Computed values

Q: What does r²SCAN+rVV10 give for NiPtBi6 (space group C2/m)?
A: The ρλ along the worst axis is 23.6 ×10⁻¹⁶ Ω m².

Task: estimate the r²SCAN+rVV10 result for BaCa3Se4 (space group P63/mmc).
Answer: energy separation ΔE to the next valence band 0.11 eV

Q: What does r²SCAN+U give for monoclinic Fe1 La2 O6 Pd1 (space group C2/m, No. 12)?
A: The energy above the ground-state hull is 51 meV/atom and the crystal density is 7.03 g/cc.

Q: What does r²SCAN+rVV10 give for CsHF (space group I4/mmm)?
A: The electron effective mass m* is 0.80 m0.